| crystal | functional | remark | static dielectric constant |
|---|---|---|---|
| amorphous Ge68Zn32 oxide | r2SCAN | a learned potential made the glass | 8.69 |